Simulation summary

RaBaZr2O6 [P4/mmm]
functional: the study of doping limits (r2SCAN, against HSE06's band edges)
p-type doping limit above the valence-band top: 0.90 eV
n-type doping limit below the conduction-band bottom: -0.59 eV

potassium tin triiodide (KSnI3) [Pnma]
functional: the study of doping limits (r2SCAN, against HSE06's band edges)
p-type doping limit above the valence-band top: -0.59 eV
n-type doping limit below the conduction-band bottom: 1.04 eV